Q: What does r2SCAN meta-GGA give for a carbon–vacancy defect pair (C_O–V_O) in beta-Ga2O3 (4-fold Ga-coordinated O site (mean distance 2.01 Å) and 3-fold Ga-coordinated O site (mean distance 1.87 Å), total magnetic moment 0 μB for q = +2 and 1 μB for q = +1, metastable configuration for q = +1) (remark: one charge is never the lowest (negative U); the host also self-traps holes; such energies were too low in their lab check)?
A: The vertical luminescence energy for valence-band hole capture, initial defect charge +1 is 0.40 eV.

Q: What does HISS give for a tungsten–hydrogen defect pair (W_Hf–H_i) in monoclinic HfO2 (net spin moment: 0 μB for charge +3, 1 μB for charge +2) (remark: the pair isn't bound at some charges; such values missed their lab check)?
A: The vertical emission energy for recombination of a conduction band electron with the defect in charge state +3 is 2.61 eV and the vertical photoionisation energy for electron release from charge state +2 is 4.61 eV.

Task: estimate the HISS result for a carbon–hydrogen defect pair (C_Si–H_i) in α-quartz SiO2 (net magnetization 1 μB (q = 0), 0 μB (q = -1), metastable geometry for q = 0) (remark: one charge is never the lowest (negative U); such values missed their lab check).
Answer: vertical emission energy for recombination of a conduction band electron with the defect in charge state 0 0.41 eV, vertical photoionisation energy for electron release from charge state -1 6.17 eV, vertical luminescence energy for valence-band hole capture, initial defect charge -1 2.80 eV and E_opt (vertical), hole photoionization to the valence band from charge 0 8.57 eV

Task: estimate the DD-r2SCAN result for a chlorine–hydrogen defect pair (Cl_C–H_i) in 4H-SiC in P63mc (C(h) site, total magnetization 1 μ_B (q = +1) and 0 μ_B (q = 0), metastable structure at q = +1) (remark: such values missed their lab check).
Answer: vertical emission energy for recombination of a conduction band electron with the defect in charge state +1 0.41 eV, vertical photoionisation energy for electron release from charge state 0 1.30 eV, vertical luminescence energy for valence-band hole capture, initial defect charge 0 2.20 eV and E_opt (vertical), hole photoionization to the valence band from charge +1 3.09 eV

Q: What does HSE06 hybrid DFT give for a tantalum–hydrogen defect pair (Ta_Hf–H_i) in HfZrO4 in Pc (net magnetization 0 μB (q = 0), 1 μB (q = -1), metastable geometry for q = -1) (remark: the host also self-traps holes; such energies were too low in their lab check)?
A: The vertical luminescence energy for valence-band hole capture, initial defect charge -1 is 3.93 eV.